Simulation summary

According to LDA, polar Pca2₁ HfO2 containing In on 6.25% of cation sites together with compensating O-site vacancies on 1.56% of O sites (biaxially strained (0%) (111) film, one Hf30In2O63 special quasi-random supercell, monodomain state, direction 1 the long axis and direction 3 the polar axis, with P measured from fluorite) (remark: not checked against measurements) has a piezoelectric constant e33 of -1.30 C/m², a piezoelectric constant e31 of -1.15 C/m², a piezoelectric constant e32 of -1.18 C/m², a piezoelectric constant e15 of -0.08 C/m² and a piezoelectric constant e24 of 0.66 C/m².

At the GGA-PBEsol level, polar orthorhombic HfO2 (S.G. 29, Pca21), 3.12% O site vacancies, uncompensated (-2% biaxially strained single-domain (001) film, Hf32O62 cell, axes 1 and 3 along the long axis and the fluorite-referenced polarization, respectively) (remark: not checked against measurements) shows a piezoelectric constant e33 of -1.05 C/m², a piezoelectric constant e31 of -0.84 C/m², a piezoelectric constant e32 of -1.43 C/m², a piezoelectric constant e15 of -0.01 C/m² and a piezoelectric constant e24 of 0.85 C/m².

According to LDA, wz-Al0.67Sc0.33N:Ca,Ti with 4.17% Ca and 4.17% Ti as percentages of all cation sites (single-domain, fully relaxed Al28Sc16Ti2Ca2N48 supercell, one special quasi-random structure) (remark: not checked against measurements) has a piezoelectric constant e33 of 2.98 C/m², a piezoelectric constant e31 of -0.77 C/m², a piezoelectric constant e15 of -0.26 C/m² and a piezoelectric constant e31,f of a clamped film of -3.28 C/m².

According to HSE, polar orthorhombic ZrO2 doped with 6.25% La (cation-site basis) with both compensating (1.56%) and uncompensated (1.56%) vacancies on the O sites (zero external stress, one Zr30La2O62 SQS supercell, one domain, index 1 for the long axis and 3 for the polar axis, pointing along P relative to fluorite) (remark: not checked against measurements) has a piezoelectric constant e33 of -1.53 C/m², a piezoelectric constant e31 of -1.97 C/m², a piezoelectric constant e32 of -1.88 C/m², a piezoelectric constant e15 of -0.38 C/m² and a piezoelectric constant e24 of 0.57 C/m².

At the HSE level, wurtzite GaN with Li on 8.33% of the cation sites and Si on 16.7% of the cation sites (stress-free, one quasi-random Ga36Si8Li4N48 cell, single domain) (remark: not checked against measurements) shows a piezoelectric constant e33 of 0.77 C/m², a piezoelectric constant e31 of -0.36 C/m², a piezoelectric constant e15 of -0.27 C/m² and a piezoelectric constant e31,f of a clamped film of -0.54 C/m².

According to r²SCAN+rVV10, wurtzite AlN with Ca on 8.33% of the cation sites and Si on 8.33% of the cation sites ((0001) film at +1% biaxial strain, one quasi-random Al40Ca4Si4N48 cell, single domain) (remark: not checked against measurements) has a piezoelectric constant e33 of 1.72 C/m², a piezoelectric constant e31 of -0.49 C/m², a piezoelectric constant e15 of -0.30 C/m² and a piezoelectric constant e31,f of a clamped film of -1.09 C/m².

At the GGA-PBEsol level, wurtzite GaN with Sc on 50% of the cation sites ((0001) film at -1% biaxial strain, one quasi-random Ga24Sc24N48 cell, single domain) (remark: not checked against measurements) shows a piezoelectric constant e33 of 2.23 C/m², a piezoelectric constant e31 of -0.62 C/m², a piezoelectric constant e15 of -0.24 C/m² and a piezoelectric constant e31,f of a clamped film of -2.35 C/m².

According to LDA, wurtzite AlN with germanium substituted on 18.8% of cation sites and a compensating cation-vacancy concentration of 6.25% of cation sites (single-domain, fully relaxed Al36Ge9N48 supercell, one special quasi-random structure) (remark: not checked against measurements) has a piezoelectric constant e33 of 1.62 C/m², a piezoelectric constant e31 of -0.68 C/m², a piezoelectric constant e15 of -0.35 C/m² and a piezoelectric constant e31,f of a clamped film of -1.17 C/m².

At the HSE level, wz-AlN:Li,Ta with 4.17% Li and 4.17% Ta as percentages of all cation sites (single-domain, fully relaxed Al44Li2Ta2N48 supercell, one special quasi-random structure) (remark: not checked against measurements) shows a piezoelectric constant e33 of 1.78 C/m², a piezoelectric constant e31 of -0.61 C/m², a piezoelectric constant e15 of -0.29 C/m² and a piezoelectric constant e31,f of a clamped film of -1.22 C/m².

According to r²SCAN, polar Pca2₁ ZrO2 containing In on 6.25% of cation sites together with compensating O-site vacancies on 1.56% of O sites (biaxially strained (-2%) (001) film, one Zr30In2O63 special quasi-random supercell, monodomain state, direction 1 the long axis and direction 3 the polar axis, with P measured from fluorite) (remark: not checked against measurements; functionals disagree widely) has a piezoelectric constant e33 of -0.53 C/m².

At the GGA-PBEsol level, polar o-HfO2 with 25% of the cations replaced by Zr (zero external stress, one Hf24Zr8O64 SQS supercell, one domain, index 1 for the long axis and 3 for the polar axis, pointing along P relative to fluorite) (remark: not checked against measurements) shows a piezoelectric constant e33 of -1.39 C/m², a piezoelectric constant e31 of -1.53 C/m², a piezoelectric constant e32 of -1.49 C/m², a piezoelectric constant e15 of -0.23 C/m² and a piezoelectric constant e24 of 0.71 C/m².

According to r²SCAN+rVV10, wz-GaN:Mg,Hf with 16.7% Mg and 16.7% Hf as percentages of all cation sites ((0001)-oriented film at +2% biaxial strain, single Ga32Mg8Hf8N48 special quasirandom structure, monodomain) (remark: not checked against measurements) has a piezoelectric constant e33 of 2.34 C/m², a piezoelectric constant e31 of -0.38 C/m², a piezoelectric constant e15 of -0.16 C/m² and a piezoelectric constant e31,f of a clamped film of -1.58 C/m².

According to GGA-PBEsol, wz-AlN:Ga,Gd with 12.5% Ga and 12.5% Gd as percentages of all cation sites (single-domain, fully relaxed Al36Ga6Gd6N48 supercell, one special quasi-random structure) (remark: not checked against measurements) has a piezoelectric constant e33 of 1.58 C/m², a piezoelectric constant e31 of -0.63 C/m², a piezoelectric constant e15 of -0.41 C/m² and a piezoelectric constant e31,f of a clamped film of -1.25 C/m².

At the r²SCAN level, Ce-doped polar orthorhombic (Pca2_1) ZrO2 with Ce on 6.25% of cation sites, the dopants filling adjacent cation planes normal to the polar phase's c axis in turn (fully relaxed Zr30Ce2O64 supercell, single-domain, x_1 along the long axis and x_3 along P, with P referenced to fluorite) (remark: not checked against measurements) shows a piezoelectric constant e33 of -1.62 C/m², a piezoelectric constant e31 of -1.95 C/m², a piezoelectric constant e32 of -1.98 C/m², a piezoelectric constant e15 of -0.27 C/m² and a piezoelectric constant e24 of 0.73 C/m².

According to r²SCAN+rVV10, wz-AlN:Mg,Si with 8.33% Mg and 8.33% Si as percentages of all cation sites ((0001)-oriented film at -2% biaxial strain, single Al40Mg4Si4N48 special quasirandom structure, monodomain) (remark: not checked against measurements) has a piezoelectric constant e33 of 1.14 C/m², a piezoelectric constant e31 of -0.71 C/m², a piezoelectric constant e15 of -0.46 C/m² and a piezoelectric constant e31,f of a clamped film of -1.00 C/m².

According to r²SCAN, Zn0.67Mg0.33O (wurtzite), Sr content 4.17% of cation sites (single-domain, fully relaxed Zn30Mg16Sr2O48 supercell, one special quasi-random structure) (remark: not checked against measurements) has a piezoelectric constant e33 of 1.44 C/m², a piezoelectric constant e31 of -0.62 C/m², a piezoelectric constant e15 of -0.46 C/m² and a piezoelectric constant e31,f of a clamped film of -1.44 C/m².